Computed values

GGA-PBE run on tetragonal In2AlP2Sb [I-4m2] finished: Debye temperature from elastic constants = 278.2 K